First-principles data

MACE-MPA-0 (machine-learned potential) predicts that AlAsO4 (Fd-3m) has an arithmetic mean of the Voigt and Reuss shear moduli of 60.44 GPa, a VRH-averaged elastic modulus E of 163.3 GPa, an elastic stiffness c11 of 212.0 GPa, an elastic stiffness c12 of 168.3 GPa, an elastic stiffness c44 of 116.0 GPa and an ω_max(Γ) of the simulation cell of 966.5 cm⁻¹. PBEsol predicts that BaSrHf3S8 (Cm) has an arithmetic mean of the Voigt and Reuss shear moduli of 17.77 GPa, a VRH-averaged elastic modulus E of 48.03 GPa, an ω_max(Γ) of the simulation cell of 351.7 cm⁻¹, an enthalpy of mixing ΔH_mix from the C2/m end members Sr2Hf3S8 and Ba2Hf3S8 of 3.318 meV/atom, a Poisson's ratio (Voigt–Reuss–Hill average) of 0.351 and a polycrystalline longitudinal elastic wave velocity vl of 3.907 km/s. rVV10 predicts that Sn3PtS4Se2Te2 (Cm) has an arithmetic mean of the Voigt and Reuss shear moduli of 18.13 GPa, a VRH-averaged elastic modulus E of 46.73 GPa, an ω_max(Γ) of the simulation cell of 269.0 cm⁻¹, an enthalpy of mixing ΔH_mix from the Pm end members Pt2S2SeTe and Sn2S2SeTe of -22.50 meV/atom and a Poisson's ratio (Voigt–Reuss–Hill average) of 0.289. PET-OMat-S+D3(BJ) (machine-learned potential) gives MgLu2O4 (Fd-3m) an arithmetic mean of the Voigt and Reuss shear moduli of 61.92 GPa, a VRH-averaged elastic modulus E of 160.9 GPa, an elastic stiffness c11 of 197.7 GPa, an elastic stiffness c12 of 101.2 GPa, an elastic stiffness c44 of 73.14 GPa and a Poisson's ratio (Voigt–Reuss–Hill average) of 0.299. EAM (force field) predicts that Ti4WCo3 (P4/mmm) has an arithmetic mean of the Voigt and Reuss shear moduli of 50.19 GPa, a VRH-averaged elastic modulus E of 135.1 GPa, an elastic stiffness c11 of 176.3 GPa, an elastic stiffness c12 of 130.5 GPa, an elastic stiffness c13 of 133.8 GPa and an elastic stiffness c33 of 167.9 GPa. PET-MAD-S 1.6 (machine-learned potential) gives Cu2HgSiSe2Te2 (Fmm2) an arithmetic mean of the Voigt and Reuss shear moduli of 23.05 GPa, a VRH-averaged elastic modulus E of 60.96 GPa, a Poisson's ratio (Voigt–Reuss–Hill average) of 0.322, a polycrystalline longitudinal elastic wave velocity vl of 3.733 km/s, a shear sound speed (polycrystalline) of 1.912 km/s and a Debye temperature from elastic wave velocities of 217.2 K. PET-OMAD-S (machine-learned potential) gives Mg2Y2AgAu3 (I4mm) an arithmetic mean of the Voigt and Reuss shear moduli of 29.59 GPa, a VRH-averaged elastic modulus E of 78.65 GPa, an ω_max(Γ) of the simulation cell of 235.4 cm⁻¹, an enthalpy of mixing ΔH_mix from the P4/mmm end members MgYAu2 and MgYAg2 of -6.494 meV/atom, a Poisson's ratio (Voigt–Reuss–Hill average) of 0.329 and a polycrystalline longitudinal elastic wave velocity vl of 3.478 km/s. PBEsol gives In3PAs2 (Imm2) an arithmetic mean of the Voigt and Reuss shear moduli of 28.04 GPa, a VRH-averaged elastic modulus E of 72.58 GPa, a Poisson's ratio (Voigt–Reuss–Hill average) of 0.294, a Vickers hardness HV from an empirical formula of 4.234 GPa, a polycrystalline longitudinal elastic wave velocity vl of 4.248 km/s and a shear sound speed (polycrystalline) of 2.293 km/s. PET-OMat-S (machine-learned potential) gives Fe4Ga3 (I4/mmm) an arithmetic mean of the Voigt and Reuss shear moduli of 48.68 GPa, a VRH-averaged elastic modulus E of 127.8 GPa, an elastic stiffness c11 of 138.2 GPa, an elastic stiffness c12 of 98.87 GPa, an elastic stiffness c13 of 95.24 GPa and an elastic stiffness c33 of 173.8 GPa. MACE-MPA-0 (machine-learned potential) predicts that TiRhAs (F-43m) has an arithmetic mean of the Voigt and Reuss shear moduli of 42.93 GPa, a VRH-averaged elastic modulus E of 117.7 GPa, an elastic stiffness c11 of 203.7 GPa, an elastic stiffness c12 of 126.3 GPa, an elastic stiffness c44 of 46.01 GPa and a Poisson's ratio (Voigt–Reuss–Hill average) of 0.371. PBEsol gives Ga3BN3As (P3m1) an arithmetic mean of the Voigt and Reuss shear moduli of 104.2 GPa, a VRH-averaged elastic modulus E of 258.1 GPa, an elastic stiffness c11 of 322.8 GPa, an elastic stiffness c12 of 103.0 GPa, an elastic stiffness c13 of 64.48 GPa and an elastic stiffness c33 of 372.9 GPa. PET-MAD-S 1.6 (machine-learned potential) predicts that TaMoCN (P-3m1) has an arithmetic mean of the Voigt and Reuss shear moduli of 162.6 GPa, a VRH-averaged elastic modulus E of 406.8 GPa, an elastic stiffness c11 of 426.8 GPa, an elastic stiffness c12 of 129.7 GPa, an elastic stiffness c13 of 221.2 GPa and an elastic stiffness c33 of 483.9 GPa. PET-OMAD-S (machine-learned potential) gives Mg3N2 (P63/mmc) an arithmetic mean of the Voigt and Reuss shear moduli of 73.20 GPa, a VRH-averaged elastic modulus E of 180.2 GPa, an elastic stiffness c11 of 210.5 GPa, an elastic stiffness c12 of 92.16 GPa, an elastic stiffness c13 of 48.67 GPa and an elastic stiffness c33 of 209.0 GPa. PET-OMAD-S+D3(BJ) (machine-learned potential) predicts that In2Sb2S3Se3 (R3m) has an arithmetic mean of the Voigt and Reuss shear moduli of 20.82 GPa, a VRH-averaged elastic modulus E of 54.55 GPa, an elastic stiffness c11 of 90.74 GPa, an elastic stiffness c12 of 43.44 GPa, an elastic stiffness c13 of 30.95 GPa and an elastic stiffness c33 of 56.60 GPa. SevenNet-0 (machine-learned potential) gives CaSc2TiO6 (R-3) an arithmetic mean of the Voigt and Reuss shear moduli of 53.29 GPa, a VRH-averaged elastic modulus E of 134.6 GPa, an elastic stiffness c11 of 253.3 GPa, an elastic stiffness c12 of 95.71 GPa, an elastic stiffness c13 of 35.73 GPa and an elastic stiffness c33 of 108.1 GPa. PET-MAD-S 1.6 (machine-learned potential) predicts that SrCa3Ag6In2 (R3m) has an arithmetic mean of the Voigt and Reuss shear moduli of 19.45 GPa, a VRH-averaged elastic modulus E of 51.43 GPa, an elastic stiffness c11 of 80.78 GPa, an elastic stiffness c12 of 30.84 GPa, an elastic stiffness c13 of 33.68 GPa and an elastic stiffness c33 of 74.85 GPa. SevenNet-0 (machine-learned potential) gives RbLaTl2I6 (R3) an arithmetic mean of the Voigt and Reuss shear moduli of 1.26 GPa, a VRH-averaged elastic modulus E of 3.59 GPa, an elastic stiffness c11 of 12.53 GPa, an elastic stiffness c12 of 10.33 GPa, an elastic stiffness c13 of 7.36 GPa and an elastic stiffness c33 of 6.25 GPa. PBEsol predicts that KCdSb (P4/nmm) has an arithmetic mean of the Voigt and Reuss shear moduli of 13.14 GPa, a VRH-averaged elastic modulus E of 33.51 GPa, an elastic stiffness c11 of 53.37 GPa, an elastic stiffness c12 of 12.49 GPa, an elastic stiffness c13 of 14.48 GPa and an elastic stiffness c33 of 36.35 GPa. PET-OMAD-S (machine-learned potential) gives AlPO4 (I-4) an arithmetic mean of the Voigt and Reuss shear moduli of 22.24 GPa, a VRH-averaged elastic modulus E of 48.03 GPa, an elastic stiffness c11 of 62.73 GPa, an elastic stiffness c12 of -25.91 GPa, an elastic stiffness c13 of 12.90 GPa and an elastic stiffness c33 of 57.47 GPa. As measured, AlPO4 (berlinite, P3121) has a shear modulus of 33 GPa (298 K, isotropic average, constant electric field). PET-OMat-S (machine-learned potential) predicts that LuRhH6 (R-3m) has an arithmetic mean of the Voigt and Reuss shear moduli of 40.05 GPa, a VRH-averaged elastic modulus E of 102.1 GPa, an elastic stiffness c11 of 181.6 GPa, an elastic stiffness c12 of 47.77 GPa, an elastic stiffness c13 of 26.60 GPa and an elastic stiffness c33 of 127.9 GPa. HSEsol predicts that Rb2NaInI2Cl2 (P2/m) has an arithmetic mean of the Voigt and Reuss shear moduli of 6.57 GPa, a VRH-averaged elastic modulus E of 17.21 GPa, an ω_max(Γ) of the simulation cell of 165.9 cm⁻¹, a Poisson's ratio (Voigt–Reuss–Hill average) of 0.310, a polycrystalline longitudinal elastic wave velocity vl of 2.609 km/s and a shear sound speed (polycrystalline) of 1.369 km/s. PET-OMAD-S (machine-learned potential) predicts that Pt2CdGa (P4/mmm) has an arithmetic mean of the Voigt and Reuss shear moduli of 44.28 GPa, a VRH-averaged elastic modulus E of 121.8 GPa, an elastic stiffness c11 of 240.5 GPa, an elastic stiffness c12 of 106.4 GPa, an elastic stiffness c13 of 139.7 GPa and an elastic stiffness c33 of 206.0 GPa. PBEsol gives CdAsP (P3m1) an arithmetic mean of the Voigt and Reuss shear moduli of 23.29 GPa, a VRH-averaged elastic modulus E of 62.18 GPa, a Poisson's ratio (Voigt–Reuss–Hill average) of 0.335, a polycrystalline longitudinal elastic wave velocity vl of 3.906 km/s, a shear sound speed (polycrystalline) of 1.946 km/s and a Debye temperature from elastic wave velocities of 240.9 K. MACE-MPA-0 (machine-learned potential) gives TiFeCo3Au (R3m) an arithmetic mean of the Voigt and Reuss shear moduli of 75.07 GPa, a VRH-averaged elastic modulus E of 199.3 GPa, an ω_max(Γ) of the simulation cell of 280.0 cm⁻¹, an enthalpy of mixing ΔH_mix from the F-43m end members TiCo4Au and TiFe4Au of -23.08 meV/atom, a Poisson's ratio (Voigt–Reuss–Hill average) of 0.328 and a polycrystalline longitudinal elastic wave velocity vl of 5.345 km/s. PET-MAD-S 1.6 (machine-learned potential) gives Cs2RbRhF6 (R-3) (remark: doubtful) an arithmetic mean of the Voigt and Reuss shear moduli of 16.34 GPa, a VRH-averaged elastic modulus E of 43.07 GPa, an elastic stiffness c11 of 60.49 GPa, an elastic stiffness c12 of 24.61 GPa, an elastic stiffness c13 of 33.34 GPa and an elastic stiffness c33 of 51.77 GPa. PET-OMat-S (machine-learned potential) predicts that Zn6S2SeTe3 (P3m1) has an arithmetic mean of the Voigt and Reuss shear moduli of 23.66 GPa, a VRH-averaged elastic modulus E of 61.25 GPa, an elastic stiffness c11 of 85.98 GPa, an elastic stiffness c12 of 32.51 GPa, an elastic stiffness c13 of 28.19 GPa and an elastic stiffness c33 of 97.58 GPa. SevenNet-l3i5+D3(BJ) (machine-learned potential) predicts that KRbCaZn2Se4 (Cm) has an arithmetic mean of the Voigt and Reuss shear moduli of 14.22 GPa, a VRH-averaged elastic modulus E of 36.28 GPa, a Poisson's ratio (Voigt–Reuss–Hill average) of 0.275, a polycrystalline longitudinal elastic wave velocity vl of 3.303 km/s, a shear sound speed (polycrystalline) of 1.839 km/s and a Debye temperature from elastic wave velocities of 203.7 K. EAM (force field) predicts that Ti2PtAg (P4/mmm) has an arithmetic mean of the Voigt and Reuss shear moduli of 31.73 GPa, a VRH-averaged elastic modulus E of 87.82 GPa, an elastic stiffness c11 of 143.1 GPa, an elastic stiffness c12 of 104.5 GPa, an elastic stiffness c13 of 124.6 GPa and an elastic stiffness c33 of 160.7 GPa. PBEsol gives Ba2Ca2Au4AsP3 (Cm) an arithmetic mean of the Voigt and Reuss shear moduli of 37.90 GPa, a VRH-averaged elastic modulus E of 96.31 GPa, an ω_max(Γ) of the simulation cell of 296.0 cm⁻¹, an enthalpy of mixing ΔH_mix from the P-3m1 end members BaCaAu2As2 and BaCaAu2P2 of 2.246 meV/atom, a Poisson's ratio (Voigt–Reuss–Hill average) of 0.271 and a polycrystalline longitudinal elastic wave velocity vl of 3.891 km/s. PBEsol predicts that RbClF (I4/mmm) has an arithmetic mean of the Voigt and Reuss shear moduli of 9.12 GPa, a VRH-averaged elastic modulus E of 24.00 GPa, an elastic stiffness c11 of 33.56 GPa, an elastic stiffness c12 of 15.69 GPa and an elastic stiffness c13 of 9.98 GPa. MACE-MPA-0 (machine-learned potential) predicts that Sn2GeSe3 (P3m1) (remark: doubtful) has an arithmetic mean of the Voigt and Reuss shear moduli of 22.28 GPa, a VRH-averaged elastic modulus E of 58.37 GPa, an elastic stiffness c11 of 78.86 GPa, an elastic stiffness c12 of 29.29 GPa, an elastic stiffness c13 of 43.66 GPa and an elastic stiffness c33 of 70.57 GPa. PET-OMAD-S (machine-learned potential) predicts that NaBeP (P4/nmm) has an arithmetic mean of the Voigt and Reuss shear moduli of 36.58 GPa, a VRH-averaged elastic modulus E of 88.85 GPa, an elastic stiffness c11 of 126.8 GPa, an elastic stiffness c12 of 28.12 GPa, an elastic stiffness c13 of 25.88 GPa and an elastic stiffness c33 of 71.02 GPa.